reaction Al(dmap)Cl2* → Al(dmap)Cl* + Cl* on Al-terminated Ni2Al3(10-11), dmap: 1-dimethylamino-2-propoxide / RPBE//rev-vdW-DF2 / E_a from the adsorbed reactant 0.08 eV / transition-state level on the energy profile, with the gas-phase reactant as zero -0.64 eV
CHCC(a) → CHC(a) + C(a), NiAl(100), Al termination / optB88-vdW//rev-vdW-DF2 (remark: the same calculation in rev-vdW-DF2 missed its lab check; a much lower path may exist) / E_a from the adsorbed reactant 2.12 eV
ZnMgO2 (No. 26), silicon on the magnesium site (SiMg), chemically ordered alloy, elemental reservoirs (Δμ_i = 0 for all species) / HSE (remark: not checked against measurements) / defect formation energy with E_F halfway between the VBM and CBM -1.82 eV / lowest-formation-energy charge state at midgap 2 e / energy of formation for net charge +2 with the electron chemical potential at the VBM -5.68 eV
TiSi2O6 in non-crystalline form, one NO molecule, site of lowest insertion energy in one supercell, nearest atom of the unperturbed glass 2.79 Å from its center, tightest contact N–Ti 2.64 Å, thermal motion neglected / r²SCAN+rVV10 (remark: a learned potential made the glass; the search can miss sites where the gas takes an electron or reacts) / harmonic wavenumber ν̃ of the highest-frequency guest mode in a rigid glass matrix 2000 cm⁻¹ / harmonic wavenumber ν̃ of the 2nd highest guest mode in a rigid glass matrix 200 cm⁻¹ / 3rd highest guest harmonic frequency in the frozen-host approximation 160 cm⁻¹ / 4th highest harmonic frequency of the guest (host atoms fixed) 110 cm⁻¹ / 5th highest harmonic frequency of the guest (host atoms fixed) 70 cm⁻¹ / 6th highest harmonic frequency of the guest (host atoms fixed) 50 cm⁻¹